monoclinic TaMoCuAl<sub>8</sub> (Cm, monoclinic), V<sub>Al</sub><sup>×</sup> (next to 8 Al, 2 Cu and 2 Ta), 33 atoms per supercell by PBEsol => density of states within about 0.4 eV of the Fermi energy 0.335 states/eV per atom